Calculated properties

At the r2SCAN+rVV10 level, PbO (space group P6₃mc) shows a monolayer electron affinity χ of 2.12 eV, a layer thickness z_max − z_min from atomic coordinates of 2.86 Å, a strain ε of the layer when freed from the bulk of -0.2 %, a bulk interlayer spacing of 6.10 Å and a shortest distance between atoms in adjacent layers of 3.85 Å.

At the r2SCAN+rVV10 level, GdSeI (space group Pmmn) shows a monolayer electron affinity χ of 4.12 eV, a layer thickness z_max − z_min from atomic coordinates of 6.74 Å, a bulk interlayer spacing of 8.87 Å and a shortest distance between atoms in adjacent layers of 4.19 Å.

According to r2SCAN+rVV10, GaTeI (space group Pmn21) has a monolayer electron affinity χ of 4.02 eV, a layer thickness z_max − z_min from atomic coordinates of 6.15 Å, a bulk interlayer spacing of 8.44 Å and a shortest distance between atoms in adjacent layers of 4.09 Å.

According to r2SCAN+rVV10, Sn₂O₃ (space group C2/m) has a monolayer electron affinity χ of 3.25 eV, a layer thickness z_max − z_min from atomic coordinates of 4.95 Å, a bulk interlayer spacing of 6.58 Å and a shortest distance between atoms in adjacent layers of 3.24 Å.

According to r2SCAN+rVV10, Bi2GeS4 (space group R-3m) has a monolayer electron affinity χ of 5.11 eV, a layer thickness z_max − z_min from atomic coordinates of 9.74 Å, a strain ε of the layer when freed from the bulk of -0.2 %, a bulk interlayer spacing of 12.52 Å and a shortest distance between atoms in adjacent layers of 3.61 Å.

According to r2SCAN+rVV10, WTe₂ (space group P6̄m2) has a monolayer electron affinity χ of 3.69 eV, a layer thickness z_max − z_min from atomic coordinates of 3.60 Å, a strain ε of the layer when freed from the bulk of 0.0 %, a bulk interlayer spacing of 7.84 Å and a shortest distance between atoms in adjacent layers of 4.24 Å.

At the r2SCAN+U+rVV10 level, V₃TeI₄Br₃ (space group P1) shows a monolayer electron affinity χ of 5.37 eV, a net magnetic moment of the monolayer of 6 μB per formula unit, a layer thickness z_max − z_min from atomic coordinates of 3.40 Å, a bulk interlayer spacing of 6.51 Å and a shortest distance between atoms in adjacent layers of 3.92 Å.

According to r2SCAN+rVV10, PtLaI (space group P3̄m1) has a monolayer electron affinity χ of 3.96 eV, a layer thickness z_max − z_min from atomic coordinates of 8.28 Å, a strain ε of the layer when freed from the bulk of 0.0 %, a bulk interlayer spacing of 11.64 Å and a shortest distance between atoms in adjacent layers of 4.21 Å.

At the r2SCAN+rVV10 level, ZrTe₂Br₂ (space group C2/m) shows a monolayer electron affinity χ of 4.27 eV, a layer thickness z_max − z_min from atomic coordinates of 4.72 Å, a bulk interlayer spacing of 6.80 Å and a shortest distance between atoms in adjacent layers of 3.50 Å.

At the r2SCAN+rVV10 level, TaTe₄I (space group P1̄) shows a monolayer electron affinity χ of 4.61 eV, a layer thickness z_max − z_min from atomic coordinates of 4.49 Å, a bulk interlayer spacing of 6.83 Å and a shortest distance between atoms in adjacent layers of 3.82 Å.

According to r2SCAN+rVV10, MgPuCl6 (space group C2/m) has a monolayer electron affinity χ of 6.65 eV, a net magnetic moment of the monolayer of 4 μB per formula unit, a layer thickness z_max − z_min from atomic coordinates of 3.43 Å, a bulk interlayer spacing of 5.41 Å and a shortest distance between atoms in adjacent layers of 3.69 Å.

At the r2SCAN+rVV10 level, Ga₂S₃ (space group C2/m) shows a monolayer electron affinity χ of 4.19 eV, a layer thickness z_max − z_min from atomic coordinates of 6.36 Å, a bulk interlayer spacing of 9.09 Å and a shortest distance between atoms in adjacent layers of 3.62 Å.

At the r2SCAN+rVV10 level, UTeO₅ (space group Pbcm) shows a monolayer electron affinity χ of 4.41 eV, a layer thickness z_max − z_min from atomic coordinates of 3.73 Å, a bulk interlayer spacing of 5.26 Å and a shortest distance between atoms in adjacent layers of 2.75 Å.

According to r2SCAN+rVV10, BiBr₃ (space group C2/m) has a monolayer electron affinity χ of 4.08 eV, a layer thickness z_max − z_min from atomic coordinates of 3.33 Å, a bulk interlayer spacing of 6.41 Å and a shortest distance between atoms in adjacent layers of 3.89 Å.

According to r2SCAN+rVV10, PaHSe₂ (space group R3m) has a monolayer electron affinity χ of 5.24 eV, a layer thickness z_max − z_min from atomic coordinates of 3.54 Å, a strain ε of the layer when freed from the bulk of 0.0 %, a bulk interlayer spacing of 6.64 Å and a shortest distance between atoms in adjacent layers of 3.82 Å.

According to r2SCAN+rVV10, PaOI (space group R3̄m) has a monolayer electron affinity χ of 3.67 eV, a layer thickness z_max − z_min from atomic coordinates of 7.38 Å, a strain ε of the layer when freed from the bulk of 0.0 %, a bulk interlayer spacing of 10.82 Å and a shortest distance between atoms in adjacent layers of 4.14 Å.

At the r2SCAN+rVV10 level, Y₂GeCl₂ (space group R3̄m) shows a monolayer electron affinity χ of 4.07 eV, a layer thickness z_max − z_min from atomic coordinates of 6.35 Å, a strain ε of the layer when freed from the bulk of 0.0 %, a bulk interlayer spacing of 9.21 Å and a shortest distance between atoms in adjacent layers of 3.71 Å.

At the r2SCAN+U+rVV10 level, CrSbO₂F₆ (space group P1̄) shows a monolayer electron affinity χ of 7.80 eV, a layer thickness z_max − z_min from atomic coordinates of 4.36 Å, a bulk interlayer spacing of 5.14 Å and a shortest distance between atoms in adjacent layers of 2.73 Å.

At the r2SCAN+U+rVV10 level, PtMnCl₆ (space group C2) shows a monolayer electron affinity χ of 5.35 eV, a net magnetic moment of the monolayer of 5 μB per formula unit, a layer thickness z_max − z_min from atomic coordinates of 2.72 Å, a bulk interlayer spacing of 5.74 Å and a shortest distance between atoms in adjacent layers of 3.56 Å.

At the r2SCAN+rVV10 level, Eu2TeI2 (space group R-3m) shows a monolayer electron affinity χ of 3.87 eV, a net magnetic moment of the monolayer of 14 μB per formula unit, a layer thickness z_max − z_min from atomic coordinates of 7.45 Å, a strain ε of the layer when freed from the bulk of 0.0 %, a bulk interlayer spacing of 10.77 Å and a shortest distance between atoms in adjacent layers of 4.28 Å.

According to r2SCAN+rVV10, C₂₂H₁₈CuN₂O₁₈Yb₂ (space group P1̄) has a monolayer electron affinity χ of 4.98 eV, a net magnetic moment of the monolayer of 1 μB per formula unit, a layer thickness z_max − z_min from atomic coordinates of 8.37 Å, a bulk interlayer spacing of 7.21 Å and a shortest distance between atoms in adjacent layers of 2.26 Å.

According to r2SCAN+rVV10, ordered Sr₀.₅Ca₀.₅Br₂ (space group P2/m) has a monolayer electron affinity χ of 2.35 eV, a layer thickness z_max − z_min from atomic coordinates of 3.18 Å, a strain ε of the layer when freed from the bulk of 0.0 %, a bulk interlayer spacing of 6.22 Å and a shortest distance between atoms in adjacent layers of 3.90 Å.

At the r2SCAN+rVV10 level, Cd₂Br₃F (space group C2/m) shows a monolayer electron affinity χ of 3.63 eV, a layer thickness z_max − z_min from atomic coordinates of 4.44 Å, a bulk interlayer spacing of 6.86 Å and a shortest distance between atoms in adjacent layers of 3.69 Å.

According to r2SCAN+rVV10, SnGe6Se8 (space group R-3) has a monolayer electron affinity χ of 4.73 eV, a layer thickness z_max − z_min from atomic coordinates of 2.96 Å, a strain ε of the layer when freed from the bulk of -0.3 %, a bulk interlayer spacing of 5.31 Å and a shortest distance between atoms in adjacent layers of 3.61 Å.

According to r2SCAN+rVV10, UO₂Br (space group Cmcm) has a monolayer electron affinity χ of 5.75 eV, a layer thickness z_max − z_min from atomic coordinates of 7.49 Å, a strain ε of the layer when freed from the bulk of 0.0 %, a bulk interlayer spacing of 10.08 Å and a shortest distance between atoms in adjacent layers of 3.86 Å.

At the r2SCAN+rVV10 level, AmCrO₆ (space group C2) shows a monolayer electron affinity χ of 6.62 eV, a net magnetic moment of the monolayer of 3 μB per formula unit, a layer thickness z_max − z_min from atomic coordinates of 2.54 Å, a bulk interlayer spacing of 4.27 Å and a shortest distance between atoms in adjacent layers of 2.82 Å.

At the r2SCAN+rVV10 level, TlSb₃F₁₈ (space group P3̄) shows a monolayer electron affinity χ of 7.66 eV, a layer thickness z_max − z_min from atomic coordinates of 7.06 Å, a strain ε of the layer when freed from the bulk of -0.6 %, a bulk interlayer spacing of 8.49 Å and a shortest distance between atoms in adjacent layers of 2.81 Å.

At the r2SCAN+rVV10 level, RuLiCl₂F₄ (space group P4̄2₁m) shows a monolayer electron affinity χ of 6.40 eV, a layer thickness z_max − z_min from atomic coordinates of 7.55 Å, a strain ε of the layer when freed from the bulk of 0.0 %, a bulk interlayer spacing of 10.12 Å and a shortest distance between atoms in adjacent layers of 3.54 Å.

At the r2SCAN+rVV10 level, Pt₃PdTe₈ (space group C2/m) shows a monolayer electron affinity χ of 4.46 eV, a layer thickness z_max − z_min from atomic coordinates of 2.81 Å, a bulk interlayer spacing of 5.24 Å and a shortest distance between atoms in adjacent layers of 3.30 Å.

At the r2SCAN+rVV10 level, KTcH2F8 (space group P-1) shows a monolayer electron affinity χ of 6.88 eV, a net magnetic moment of the monolayer of 2 μB per formula unit, a layer thickness z_max − z_min from atomic coordinates of 2.51 Å, a bulk interlayer spacing of 4.52 Å and a shortest distance between atoms in adjacent layers of 1.55 Å.

At the r2SCAN+U+rVV10 level, Mn₂ZrF₈·6H₂O (space group C2/c) shows a monolayer electron affinity χ of 0.88 eV, a layer thickness z_max − z_min from atomic coordinates of 6.45 Å, a bulk interlayer spacing of 5.81 Å and a shortest distance between atoms in adjacent layers of 1.64 Å.

According to r2SCAN+rVV10, Bi₂Se₃ (space group C2/m) has a monolayer electron affinity χ of 4.33 eV, a layer thickness z_max − z_min from atomic coordinates of 6.30 Å, a bulk interlayer spacing of 7.28 Å and a shortest distance between atoms in adjacent layers of 3.59 Å.